Simulation summary

According to PBE, cubic V3Pt (space group Pm-3m, cubic) has a net magnetic moment μ of 0.00 μB/atom.
According to r2SCAN, a (001)-oriented tetragonal ScZrCN surface (space group P4/nmm, tetragonal) has a dissociative adsorption barrier of gas-phase H2 (r2SCAN) of 0.41 eV, a dissociation barrier of adsorbed H2 (r2SCAN) of 0.50 eV, an ETS for H2 dissociation in r2SCAN of 0.41 eV, a r2SCAN E_ads(H2, molecular) of -0.08 eV and a r²SCAN co-adsorption energy of adjacent H2 fragments of 0.25 eV.